First-principles data

PET-OMAD-S (machine-learned potential) run on Mg4IrCuSn2 (P-6m2) finished: C44 = 29.63 GPa, Poisson's ratio (Hill) = 0.331, aggregate compressional wave velocity VP = 4.230 km s⁻¹, transverse wave speed cT in a polycrystalline solid = 2.126 km s⁻¹, Debye characteristic temperature from elastic data = 265.8 K
AM05 run on LiYPtSi (F-43m, cubic) (remark: doubtful) finished: electron effective mass m* = 0.52 mₑ
r²SCAN run on RaSr2Se3 (P-3m1, trigonal), under biaxial strain of +2% in the (11-20) plane, other dimensions fixed finished: lowest optical phonon frequency at Γ (imaginary shown as negative) = 52.73 cm⁻¹, average electronic part of the relative permittivity = 4.644, long-wavelength index of refraction (isotropic average) = 2.155
HISS run on Ti2ZrMoC4 (Pmmm) finished: calculated bandgap energy = 0.00 eV
PBEsol run on Ga3AlN3As (Pm, monoclinic), ε_biax = -2.4% in the (001) plane (remark: without LO-TO splitting) finished: highest optical phonon frequency at Γ = 656 cm⁻¹
AM05 run on Tl2GeClBr3 (Immm, orthorhombic) finished: electron effective mass m* = 0.16 mₑ
PET-OMAD-S (machine-learned potential) run on BaPtTe (P63/mmc, hexagonal) finished: C44 = 26.30 GPa, Poisson's ratio (Hill) = 0.311, aggregate compressional wave velocity VP = 3.324 km s⁻¹, transverse wave speed cT in a polycrystalline solid = 1.742 km s⁻¹, Debye characteristic temperature from elastic data = 190.6 K
WC run on MgVO2 (C2/m, monoclinic), +1% uniaxial strain parallel to [100] finished: net magnetic moment μ = 0.00 Bohr magnetons per atom
r²SCAN run on BaSrCdP2 (Cmc21, orthorhombic) (remark: without LO-TO splitting) finished: highest optical phonon frequency at Γ = 260 cm⁻¹
OFR2 run on Cs2SnH6 (P-3m1, trigonal) finished: calculated lowest direct bandgap = 1.895 eV
PBEsol run on InAl3As4 (I4/mmm, tetragonal) finished: electronic DOS in a window of about ±0.2 eV centered on the Fermi energy = 0.485 states/eV per atom, G_VRH = 26.76 GPa, Hill-averaged Young's modulus = 72.57 GPa, C11 = 163.4 GPa, C12 = 44.23 GPa, C13 = 43.15 GPa
optPBE-vdW run on HfV2S2Se3Te (Cm, monoclinic) finished: net magnetic moment μ = 0.22 Bohr magnetons per atom